Computed values

formula  space group  system  method  remark  result
CsNa2As  Pmmn  neutral cesium vacancy (V_Cs), 32-atom simulation cell, with respect to the elemental phases  hybrid DFT (HSE06)  doubtful: it includes the strain energy of another functional's geometry  energy of formation 1.79 eV
La2GeI2  P-3m1  2D sheet, 3-layer  PBEsol+D3  doubtful: the gap is so narrow that the bands may be inverted  average electron effective mass 0.20 m₀
Ag2Cu7(100) surface  C2/m  10.4 Å thick film  DFT-PBEsol  -  surface energy γ 1.53 J m⁻²
Y2V2O7(110) surface  C2/m  5.3 Å thick film  DFT (r2SCAN)  -  net magnetic moment μ 0.18 μB/atom
SrAuAs  P-6m2  (11-20) surface, 6.7 Å film  DFT (r2SCAN)  -  mean nearest-neighbour distance 2.731 angstrom; film thickness (nucleus to nucleus) 4.855 angstrom; minimum nearest-neighbour distance 2.511 angstrom
Ba3HfFe2O9  P-3m1  neutral oxygen vacancy (V_O) (next to 1 Fe and 1 Hf), 30-atom simulation cell, with respect to the elemental phases  DFT-PBEsol  -  energy of formation 2.72 eV
SrMnNiGe2(100) surface  I-4m2  6.2 Å thick film  DFT (r2SCAN)  doubtful  surface energy γ 1.21 J m⁻²
V2WRh(110) surface  P4/mmm  4.3 Å thick film  DFT-PBEsol  -  vacuum work function 4.60 eV
Zr4NbAu3  P4/mmm  tungsten at the niobium position (W_Nb), 1/4 substitution  PET-MAD-S 1.6 (machine-learned potential)  -  ΔE_sub 0.14 eV
RbAgS3  C2/c  -  hybrid DFT (HSE06)  -  E_form -0.47 eV atom⁻¹
BaMg2P2O8  P-3  (10-11) surface, 8.0 Å film  hybrid DFT (HSE06)  -  theoretical bandgap energy 5.92 eV
Hf5Rh4Zn  P4/mmm  zirconium at the hafnium position (Zr_Hf) (site 1 of 3), 1/20 substitution  DFT (r2SCAN)  -  density of states within about 0.4 eV of the Fermi energy 0.712 states/eV per atom
YMoN3(110) surface  P2_1/m  11.9 Å thick film  DFT (r2SCAN)  -  ionisation energy 5.62 eV
Ca2SnO4  Pbam  (100) surface, 14.3 Å film  DFT (r2SCAN)  -  CBM depth below vacuum 3.57 eV
Mg3Pd  P6_3cm  neutral magnesium-on-palladium antisite (Mg_Pd), calculated in a cell of 24 atoms  r2SCAN+SOC  -  density of states within about 0.4 eV of the Fermi energy 0.380 states/eV per atom
Fr2AgF6  Fm-3m  neutral copper at an interstitial site (Cu_i), calculated in a cell of 36 atoms  DFT (r2SCAN)  doubtful: the cells may be in different spin or electronic states, so their differences needn't come from the stated change  total spin magnetic moment of the cell 3 μB